At the r2SCAN level, orthorhombic MoWNb₂ [Pmmm] shows a D(E) averaged from about 0.2 eV below to about 0.2 eV above EF of 0.641 states/eV per atom, a mean Fermi velocity ⟨vF⟩ of 7.105 10⁵ m/s, a polycrystalline shear modulus in the Voigt-Reuss-Hill approximation of 74.51 GPa, an E_Hill of 202.2 GPa, a νH of 0.357 and an isotropic aggregate VP of 5.378 km/s.
According to HSE06, trigonal Pb₂GeSn [P3m1] (-2.4% biaxial strain in the (0001) plane) has a D(E) averaged from about 0.2 eV below to about 0.2 eV above EF of 0.114 states/eV per atom, a strain energy per atom of 11.37 meV atom⁻¹ and a direction-averaged in-plane stress σip (positive for tension) of -2.254 GPa.
At the WC level, hexagonal Ru₅Ta [P6̄2m] shows a D(E) averaged from about 0.2 eV below to about 0.2 eV above EF of 1.042 states/eV per atom.
According to HSE06, monoclinic PbHfSi₂CGe₃ [Cm] has a D(E) averaged from about 0.2 eV below to about 0.2 eV above EF of 0.068 states/eV per atom.
According to PBEsol+SOC, tetragonal RhSc₂Mg [P4mm] (at 6 GPa) has a D(E) averaged from about 0.2 eV below to about 0.2 eV above EF of 1.377 states/eV per atom and a maximum atom-resolved spin moment of 0.000 μB.
At the HSE06 level, hexagonal InHf₄PC₂ [P6̄m2] shows a D(E) averaged from about 0.2 eV below to about 0.2 eV above EF of 0.306 states/eV per atom.
According to OFR2, Hf2AlN MAX phase [P63/mmc] has a D(E) averaged from about 0.2 eV below to about 0.2 eV above EF of 0.341 states/eV per atom.
According to HSE06, tetragonal Sc₂P [P4/nmm] (on the lattice of Sc2As) has a D(E) averaged from about 0.2 eV below to about 0.2 eV above EF of 0.615 states/eV per atom.
According to HISS+SOC, cubic SnCuHf [F4̄3m] (on the lattice of HfIrSn) has a D(E) averaged from about 0.2 eV below to about 0.2 eV above EF of 0.424 states/eV per atom and a mean Fermi velocity ⟨vF⟩ of 6.738 10⁵ m/s.
At the LDA level, Cu2Sn3 [P-3m1] shows a D(E) averaged from about 0.2 eV below to about 0.2 eV above EF of 0.404 states/eV per atom.
At the PBEsol level, orthorhombic Al₃PtTi₂ [Cmmm] shows a D(E) averaged from about 0.2 eV below to about 0.2 eV above EF of 0.674 states/eV per atom, a polycrystalline shear modulus in the Voigt-Reuss-Hill approximation of 76.96 GPa, an E_Hill of 196.1 GPa, a νH of 0.274, an isotropic aggregate VP of 6.038 km/s and a polycrystalline shear wave velocity of 3.367 km/s.
At the PBEsol level, orthorhombic TiZr₂NbN₄ [Pmm2] shows a D(E) averaged from about 0.2 eV below to about 0.2 eV above EF of 0.365 states/eV per atom, a polycrystalline shear modulus in the Voigt-Reuss-Hill approximation of 169.5 GPa, an E_Hill of 424.8 GPa, a νH of 0.253, an isotropic aggregate VP of 8.415 km/s and a polycrystalline shear wave velocity of 4.839 km/s.
According to LDA, VSi [Pnma] (on the lattice of TiSi) has a D(E) averaged from about 0.2 eV below to about 0.2 eV above EF of 0.988 states/eV per atom.
According to WC, Ti2PtIrCu2Al2 [P-4m2] (remark: doubtful: the average over energy may be far from the value at the Fermi level itself, and can even change the other way) has a D(E) averaged from about 0.2 eV below to about 0.2 eV above EF of 0.631 states/eV per atom.
According to LDA, orthorhombic SnGa₅ [Cmmm] has a D(E) averaged from about 0.2 eV below to about 0.2 eV above EF of 0.427 states/eV per atom.
At the LDA level, monoclinic Au₄SnSiBi₄ [Pm] (+1.5% biaxial strain in the (001) plane, other dimensions held) shows a D(E) averaged from about 0.2 eV below to about 0.2 eV above EF of 0.475 states/eV per atom.
According to r2SCAN+SOC, monoclinic AuAgPt₂ [P2/m] (+1% biaxial strain in the (001) plane) has a D(E) averaged from about 0.2 eV below to about 0.2 eV above EF of 0.489 states/eV per atom, a mean Fermi velocity ⟨vF⟩ of 5.754 10⁵ m/s, a strain energy per atom of 3.201 meV atom⁻¹ and a direction-averaged in-plane stress σip (positive for tension) of 3.002 GPa.
At the HISS level, L12 PbPt₃ shows a D(E) averaged from about 0.2 eV below to about 0.2 eV above EF of 0.215 states/eV per atom and a mean Fermi velocity ⟨vF⟩ of 3.719 10⁵ m/s.
At the r2SCAN+D3(BJ)+SOC level, hexagonal Pt₃Sb [P6₃/mmc] shows a D(E) averaged from about 0.2 eV below to about 0.2 eV above EF of 0.537 states/eV per atom.
According to HSE06, tetragonal Ru₂MnTa [P4/mmm] has a D(E) averaged from about 0.2 eV below to about 0.2 eV above EF of 0.330 states/eV per atom, a spin polarisation of the electronic states near the Fermi level of 63.78 % and a maximum atom-resolved spin moment of 4.132 μB.
According to r2SCAN, rhombohedral AuTi₂C [R3m] has a D(E) averaged from about 0.2 eV below to about 0.2 eV above EF of 0.975 states/eV per atom, a mean Fermi velocity ⟨vF⟩ of 1.763 10⁵ m/s, an orientationally averaged unscreened plasma frequency of 3.228 eV, an in-plane Drude plasma frequency of 3.494 eV, an ωp ∥ c of 2.616 eV and a ⟨ρλ⟩ (orientational average) of 10.96 10⁻¹⁶ Ω m².
At the LDA level, tetragonal AgCd [P4/nmm] shows a D(E) averaged from about 0.2 eV below to about 0.2 eV above EF of 0.246 states/eV per atom and a mean Fermi velocity ⟨vF⟩ of 12.93 10⁵ m/s.
At the HSE06 level, tetragonal W₃Ti [P4/nmm] shows a D(E) averaged from about 0.2 eV below to about 0.2 eV above EF of 0.703 states/eV per atom.
At the optPBE-vdW level, cubic RhNbSb [F4̄3m] shows a D(E) averaged from about 0.2 eV below to about 0.2 eV above EF of 1.514 states/eV per atom and a mean Fermi velocity ⟨vF⟩ of 1.928 10⁵ m/s.